* trigonal barium nitride hydride [No. 164], (11-20)-oriented surface, 7.7 Å slab: SCAN conduction band minimum below the vacuum level 0.91 eV
* monoclinic Zr2NiS4 [No. 8], (010)-oriented surface, 7.3 Å slab: r2SCAN meta-GGA conduction band minimum below the vacuum level 4.08 eV
* tetragonal CaCuAs [No. 109], (110)-oriented surface, 7.2 Å slab: r2SCAN meta-GGA conduction band minimum below the vacuum level 3.48 eV
* MgZn3Te4, (11-20) film, approximately 11 Å thick: r2SCAN meta-GGA conduction band minimum below the vacuum level 3.07 eV